ordered Hf₀.₅Ti₀.₅S₃, sheet, under an in-plane biaxial strain of +1%; r2SCAN (remark: doubtful); IP: 6.11 eV
NaLiAg2In4S8 (C2), +4.5% biaxial strain in the (001) plane, other dimensions held; HSE06@PBE; theoretical direct band gap: 2.015 eV
GeHf2N4 (Pm); MACE-MPA-0 (machine-learned potential); E_form: -1.02 eV atom⁻¹
lead(II) selenite, sheet; WC; electron effective mass m*: 1.05 m₀
tetragonal ordered Hf₀.₅Zr₀.₅C (P4/mmm, #123), under uniaxial strain of -1.2% in the [001] direction; PET-MAD-S 1.6 (machine-learned potential); min. optical phonon freq. at Γ (imag. as negative): 166.9 cm-1
tetragonal stannic oxide (P4₂/nmc, #137), at the lattice parameters of ZrO₂; HSE06; theoretical direct band gap: 2.654 eV [lab value: unstrained SnO2 (P42/mnm): band gap = 3.6 eV (bulk)]
GeSi9 (I-4m2); PET-OMAD-S (machine-learned potential) (remark: without LO-TO splitting); highest Γ-point phonon frequency: 499 cm-1
orthorhombic SnSrRu₂O₆ (Imm2, #44); PBEsol; total magnetic moment per atom: 0.20 Bohr magnetons per atom
ordered TiCl₁.₅Br₁.₅, sheet; r2SCAN (remark: doubtful); IP: 5.45 eV
ordered WS₁.₅Se₀.₅, sheet, uniaxial strain of +3% parallel to the shortest primitive vector, no Poisson relaxation; LDA; mean nearest-neighbour (NN) spacing: 2.399 Å; z_max − z_min of the atomic positions: 3.236 Å; shortest S–neighbor distance in the first coordination shell: 2.372 Å; largest S–ligand distance in the first coordination shell: 2.406 Å
monoclinic ordered ZnGe₀.₅Si₀.₅N₂ (Pc, #7), (010) in-plane biaxial strain of -1.5%; PET-MAD-S 1.6 (machine-learned potential); E(ε) − E(0): 6.436 meV atom⁻¹; average in-plane stress (tensile positive): -6.386 GPa
tetragonal KSrZrNbO₆ (P4/nmm, #129), (001) in-plane biaxial strain of +0.75%; r2SCAN (remark: doubtful); directional harmonic mean hole mass ⟨1/mh*⟩⁻¹: 1.625 m₀
orthorhombic ordered Ge₀.₅Si₀.₅O₂ (Imm2, #44); SevenNet-0+D3(BJ) (machine-learned potential); cell volume per atom: 18.7 Å³ per atom
rhombohedral elemental antimony, under uniaxial strain of +1.5% in the [112̄0] direction; PET-MAD-S 1.6 (machine-learned potential); E(ε) − E(0): 1.186 meV atom⁻¹; stress along the uniaxial loading direction (positive for tension): 0.814 GPa
MgSiN2 (P3m1); PBEsol; elastic constant C33: 324.0 GPa; elastic constant C44: 57.98 GPa
Sr2CaGa3Si3H3 (R3); r2SCAN; cell volume per atom: 18.2 Å³ per atom
rhombohedral ordered AlIn₀.₅Ga₀.₅Se₃ (R3, #146), at a pressure of 6 GPa; PET-OMAD-S (machine-learned potential); cell volume per atom: 20.3 Å³ per atom
tungsten(IV) selenide, sheet; HSEsol; E_vac − E_CBM: 3.35 eV
Hf₃S₄Se₂, sheet; HSE06; theoretical direct band gap: 1.752 eV
trigonal Mo₃ReS₆Se₂ (P3m1, #156); TPSS; DOS near EF (about ±0.4 eV): 0.247 states/eV per atom
rhombohedral ordered Ge₀.₅Si₀.₅C (R3m, #160); PBE+D3; cell volume per atom: 11.8 Å³ per atom
trigonal Cu₅HgSbO₆ (P3̄1c, #163); SevenNet-0 (machine-learned potential) (remark: without LO-TO splitting); highest Γ-point phonon frequency: 537 cm-1
hexagonal Ag₂In (P6₃/mmc, #194); MACE-MPA-0 (machine-learned potential); cell volume per atom: 19.8 Å³ per atom
monoclinic Bi₂MnFeO₆ (P2₁/c, #14); PBE+U; total magnetic moment per atom: 0.10 Bohr magnetons per atom
cubic Mn₃S₄ (Fd3̄m, #227); PW91; DOS near EF (about ±0.4 eV): 0.644 states/eV per atom; spin polarization around the Fermi energy: 49.14 %; maximum atom-resolved spin moment: 3.529 Bohr magnetons
2H-copper(I) gallium oxide (P6₃/mmc, #194), (0001) in-plane biaxial strain of -1.5%; WC; E(ε) − E(0): 4.276 meV atom⁻¹; average in-plane stress (tensile positive): -4.463 GPa
CuNi4GaSe8 (F-43m), -1.5% biaxial strain in the (110) plane; PBEsol (remark: doubtful); average in-plane stress (tensile positive): -2.145 GPa
monoclinic Fe₉MnPtPd (Pm, #6); PBEsol; cell volume per atom: 11.9 Å³ per atom
Pr3ZnC (Pm-3m); SevenNet-l3i5 (machine-learned potential) (remark: without LO-TO splitting); highest Γ-point phonon frequency: 232 cm-1
orthorhombic YAl₂InN₄ (Pmm2, #25); PET-OMat-S+D3(BJ) (machine-learned potential); E_form: -0.97 eV atom⁻¹
monoclinic CoNiB₂ (P2₁/m, #11); LDA; DOS near EF (about ±0.2 eV): 0.471 states/eV per atom
trigonal ordered W₀.₅Mo₀.₅S₁.₇₅Se₀.₂₅ (P3m1, #156), (0001) in-plane biaxial strain of -1.5%; PBE+D3(BJ); unit-cell edge length a: 3.118 Å; unit-cell parameter c: 24.50 Å; crystal density: 6.947 g/cm3; mean nearest-neighbour (NN) spacing: 2.405 Å; shortest S–neighbor distance in the first coordination shell: 2.384 Å; largest S–ligand distance in the first coordination shell: 2.401 Å